Calculated properties

Within r2SCAN, La2Ni5Si3 (space group Ibam, #72) is found to have a spectral width of the hyperbolic regime of 0.00 eV and a ⟨ε2^inter⟩ (800–2500 nm) of 44.

Within r2SCAN, Hf2Pd3Cu3 (space group R32, #155) (remark: metallic, and in good metals electrons carry most of the heat) is found to have a B/G ratio of 5.47, a P-wave velocity VP of 4.20 km/s, a transverse wave speed cT of 1.61 km/s, a mean sound velocity vm of 1.83 km/s, a TD of 220 K and a minimum lattice thermal conductivity of 0.68 W/mK.

Within r2SCAN+rVV10, C5H6ClN3O3 (space group P21/c, #14) is found to have a mean net atomic charge of C from Bader analysis of 0.35 e, a mean net atomic charge of H from Bader analysis of 0.33 e, a mean net atomic charge of O from Bader analysis of -0.58 e, a mean net atomic charge of N from Bader analysis of -0.60 e and a mean net atomic charge of Cl from Bader analysis of -0.23 e.

Ag6ReF12 (space group R-3) was studied in r2SCAN, where its density of states at the Fermi level equals 0.39 per eV per atom.